Simulation summary

## bare TiN(100) versus amorphous Si3N4 with 4.3 NH2 and 4.3 NH per nm², initial uptake of RuO4 after the inhibitor HCOOH (100 Pa; a full layer wherever it stays), precursor at 10 Pa
transition-state theory on optB88-vdW//r²SCAN+rVV10 (no better than guessing on published processes) results
remark: r2SCAN+rVV10 missed its lab check on sticking probabilities; first steps on ideal surfaces, not a film's selectivity; one patch of a glass that a learned potential made; the slab has a lower form; this approach missed its lab check on selectivity; uptake on Si3N4 may be too low
log10(rate on TiN(100) / rate on Si$_3$N$_4$) at 150 °C: 4.7
log10(rate on TiN(100) / rate on Si$_3$N$_4$) at 250 °C: 3.7
log10(rate on TiN(100) / rate on Si$_3$N$_4$) at 350 °C: 3.1